Calculated properties

With r²SCAN, we obtain for a tetragonal LiSi(100) slab in I4$_1$/a a surface energy per unit area of 0.67 J m-2.

Calculations on the (101) surface of CaAl4 in I4/mmm with r²SCAN yield a surface energy per unit area of 0.85 J m-2.

With r²SCAN, we obtain for the (131) surface of GdPd5 in Cmmm a surface energy per unit area of 1.40 J m-2.

With r²SCAN, we obtain for the (201) surface of La3Ni2O7 in Cmcm a surface energy per unit area of 1.26 J m-2.

Calculations on a cubic CrPb$_{15}$Te$_{16}$(211) slab in Im$\bar{3}$m with r²SCAN yield a surface energy per unit area of 0.33 J m-2.

With r²SCAN, we obtain for a monoclinic Mg$_3$SeS$_2$(010) slab in Cc a surface energy per unit area of 0.60 J m-2.

Calculations on a rhombohedral SnAg$_{17}$Pt$_9$(10$\bar{1}$7) slab in R3m with r²SCAN yield a surface energy per unit area of 1.20 J m-2.

Calculations on an orthorhombic PdNiCuO$_4$(101) slab in Imma with r²SCAN yield a surface energy per unit area of 1.16 J m-2.

Calculations on an orthorhombic BeTi$_4$N$_2$(023) slab in Cmcm with PBEsol yield a surface energy per unit area of 2.47 J m-2.

Calculations on a monoclinic Ni$_6$Sc$_2$Ge(11$\bar{2}$) slab in C2/m (NM calculation) with r²SCAN yield a surface energy per unit area of 1.87 J m-2.

Calculations on the (321) surface of Sr4Al6O12S in I-43m with r²SCAN (remark: may be polar) yield a surface energy per unit area of 1.34 J m-2.

Calculations on an orthorhombic InNi$_2$Tb$_2$(061) slab in Cmmm (NM calculation) with r²SCAN yield a surface energy per unit area of 1.30 J m-2.

With r²SCAN, we obtain for a monoclinic In$_2$Y$_4$O(001) slab in P2$_1$/m a surface energy per unit area of 1.02 J m-2.

Calculations on an orthorhombic CaLiSb(001) slab in Pnma with r²SCAN yield a surface energy per unit area of 0.72 J m-2.

With r²SCAN, we obtain for a monoclinic AlAu$_2$Pd$_8$(51$\bar{1}$) slab in C2/m a surface energy per unit area of 1.41 J m-2.

With r2SCAN+rVV10, we obtain for the (0001) surface of Zr2CoCuGe2 in P3m1 (no spin) a surface energy per unit area of 2.11 J m-2.

With r²SCAN, we obtain for a monoclinic VO$_4$Se(100) slab in P2$_1$/c a surface energy per unit area of 0.18 J m-2.

Calculations on the (331) surface of Cu7Ge in Fm-3m with r²SCAN yield a surface energy per unit area of 1.52 J m-2.

Calculations on a chalcopyrite ZnSiP$_2$(102) slab in I$\bar{4}$2d with r2SCAN+rVV10 yield a surface energy per unit area of 1.16 J m-2.

With r²SCAN, we obtain for an orthorhombic ReTaHf(010) slab in Imma a surface energy per unit area of 3.10 J m-2.

Calculations on an orthorhombic Zn$_5$Ca$_2$Si(111) slab in Amm2 with r²SCAN yield a surface energy per unit area of 0.97 J m-2.

With r²SCAN, we obtain for a tetragonal CoHoC(102) slab in P4$_2$/mmc a surface energy per unit area of 2.00 J m-2.

Calculations on an orthorhombic ordered CdSe$_{0.25}$S$_{0.75}$(120) slab in Pmn2$_1$ with r2SCAN+rVV10 yield a surface energy per unit area of 0.51 J m-2.

Calculations on an orthorhombic InAu$_{14}$Mg(111) slab in Amm2 with r²SCAN yield a surface energy per unit area of 0.87 J m-2.